Calculated properties

Within PBEsol on HSE06 geometries, the point defect Os_Ga in wurtzite GaN (charge +2, spin 1/2, about Cs symmetry, nucleus: Ga with 4 N at 1.92 to 2.03 Å, 3.29 Å from the atom with the most spin, mean of 2 alike) (remark: the isotropic part lacks core polarization) is found to have a gallium-69 contact hyperfine constant of 40.0 MHz and a ⁶⁹Ga anisotropic hyperfine parameter b (A∥ = a + 2b) of 4.99 MHz.

Si on Ga's site next to Zn on Ga's site in β-Ga2O3 in C2/m (charge +1, spin 1/2, on the Ga site with 4 O at a mean 1.84 Å and the Ga site with 4 O at a mean 1.84 Å, about C1 symmetry, nucleus: Ga with 4 O at 1.82 to 1.87 Å, 3.26 Å from the atom with the most spin) was studied in DD-PBE0 on HSE06 geometries (remark: the isotropic part lacks core polarization), where its gallium-69 contact hyperfine constant equals -26.3 MHz and its ⁶⁹Ga anisotropic hyperfine parameter b (A∥ = a + 2b) equals 0.50 MHz.

Cd_Ga–V_P in zinc-blende GaP in F-43m (charge +1, spin 1/2, about Cs symmetry, nucleus: Ga with 4 P at 2.36 to 2.39 Å, 3.68 Å from the atom with the most spin, mean of 2 alike, the higher in isotropic coupling's size of 2 such) was studied in r2SCAN on HSE06 geometries (remark: this charge is never the stable one; the isotropic part lacks core polarization; in a test radical the isotropic part was over 25% off the all-electron value), where its gallium-69 contact hyperfine constant equals 26.3 MHz and its ⁶⁹Ga anisotropic hyperfine parameter b (A∥ = a + 2b) equals 2.06 MHz.